Computed values

Within DFT-r2SCAN, Ag3Pd3Ca2SrBa3 (space group C2, No. 5) is found to have a N(E) within ~0.4 eV of EF of 0.474 states/eV per atom, a modulus of rigidity (Hill average) of 15.40 GPa, a polycrystalline Young's modulus (Hill) of 40.12 GPa, a formation energy referenced to the Amm2 phases of BaSrPdAg and BaCaPdAg of 1.047 meV atom⁻¹, a VRH Poisson's ratio of 0.303 and a polycrystalline P-wave velocity of 3.097 km s⁻¹.
Within DFT-HSE06, barium selenide (Ba2Se3) (space group P-1, No. 2) is found to have a unit-cell edge length a of 5.187 Å, a unit-cell parameter b of 5.169 Å, a unit cell dimension c of 6.696 Å, a density of 4.978 g cm⁻³, a mean nearest-neighbour (NN) spacing of 2.919 Å and a closest atom–atom distance of 2.705 Å.
Within DFT-PBEsol, Cl-site Br (Br_Cl) (site 2 of 2) in sodium calcium lead chloride (Na2CaPbCl6) (space group R3, No. 146) (1 in 18) is found to have a calculated widest gap in the density of states around EF of 4.261 eV and a calculated energy separation between the highest filled and lowest empty states of 4.261 eV.
Within DFT (LDA), a neutral Li interstitial in Na2NiH4 (space group I4/mmm) (35-atom cell, from the pure elements) (remark: doubtful: it includes the strain energy of another functional's geometry) is found to have a formation enthalpy of 0.91 eV.
W substituting for Nb in Nb2Pd (space group Fmmm) (1 in 18) was studied in DFT-PBEsol, where its N(E) within ~0.4 eV of EF equals 0.709 states/eV per atom.
Within r2SCAN+D3(BJ)-ATM, C-site B (B_C) (next to 4 Hf and 2 Zr) in hafnium zirconium carbide (HfZr2C3) (space group I4/mmm, No. 139) (1 in 15) is found to have a substitution energy of 1.37 eV.
The (001) face of Ti-Ir-Zn compound Ti5Ir6Zn (space group Immm, No. 71) (18.5 Å film) was studied in HSE12s, where its work function φ equals 4.66 eV.
The (010) surface of VW4Si10 (space group Fmmm) (7.8 Å film) was studied in HISS, where its calculated band gap equals 0.00 eV.
Ni-site Co (Co_Ni) (12-fold site) in nickel indium phosphide (Ni5InP) (space group P4/mmm, No. 123) (1 in 20) was studied in DFT-PBEsol, where its substitution energy equals 0.66 eV.
Within mBEEF, a neutral Mg vacancy in MgScNO (space group P4/mmm) (32-atom cell, from the pure elements) is found to have a formation enthalpy of 5.91 eV.
Within DFT-r2SCAN, the (100) face of calcium iron nickel silicide (CaFeNiSi2) (space group I-4m2, No. 119) (9.7 Å film) (remark: doubtful) is found to have a surface energy γ of 1.55 J/m².
The (0001) face of americium(III) chloride (AmCl3) (space group P63/m, No. 176) (8.2 Å film) was studied in LDA+U (remark: doubtful: the result may have an error that comes from the set-up or the analysis), where its maximum local spin moment equals 5.745 μB.
The (100) face of Ru-Ni-Al compound Ru2Ni3Al5 (space group Cmmm, No. 65) (6.1 Å film) was studied in DFT-HSE06, where its work function φ equals 4.73 eV.
AlAgSTe (space group Cc, No. 9) was studied in WC (remark: doubtful: it includes the strain energy of another functional's geometry), where its formation energy from the elements equals -0.50 eV/atom.
Within r2SCAN+D3(BJ), the (100) surface of Ti2NbGe2 (space group P4/mbm) (13.6 Å film) is found to have a surface energy γ of 2.84 J/m².
Within DD-RSH-CAM, neutral In on the Ga site (In_Ga) (site 1 of 2) in indium gallium phosphide (InGa2P3) (space group R3, No. 146) (24-atom cell) is found to have a calculated widest gap in the density of states around EF of 1.724 eV and a calculated energy separation between the highest filled and lowest empty states of 1.724 eV.
Within HISS, the (010) surface of GeS2 (space group Fdd2) (20.7 Å film) is found to have an EA of 4.17 eV.
The neutral In self-interstitial (In_i) in Ca-Ag-In compound Ca2AgIn8 (space group P4/mmm, No. 123) (44-atom cell) was studied in DFT-r2SCAN, where its N(E) within ~0.4 eV of EF equals 0.384 states/eV per atom.
Within DFT-HSE06, the (101) face of Zr-Nb-Ga compound Zr4NbGa3 (space group I4/mcm, No. 140) (11.7 Å film) (remark: doubtful: it includes the strain energy of another functional's geometry) is found to have a surface energy γ of 1.93 J/m².
Within r2SCAN+D3(BJ), the (110) face of Zr-Al compound Zr2Al3 (space group P4/m, No. 83) (18.7 Å film) is found to have a work function φ of 3.59 eV.
Within optPBE-vdW, Zr-site Ta (Ta_Zr) (14-fold site) in zirconium aluminum nitride (Zr3AlN) (space group Cmcm, No. 63) (1 in 18) is found to have a N(E) within ~0.4 eV of EF of 0.629 states/eV per atom.
A substitutional Rb impurity at the K site in FeKO2 (space group I-42d) (on 1 of 8 sublattice sites) was studied in DFT-r2SCAN, where its total magnetization of the cell equals 0.000 μB and its maximum local spin moment equals 3.642 μB.
Within DFT-HSE06, the (10-10) face of scandium ruthenium germanide (Sc6RuGe2) (space group P-62m, No. 189) (6.2 Å film) is found to have a calculated band gap of 0.00 eV.
The (100) face of tin telluride (SnTe5) (space group P2/m, No. 10) (16.4 Å film) was studied in r2SCAN+D3(BJ)-ATM, where its surface energy γ equals 0.37 J/m².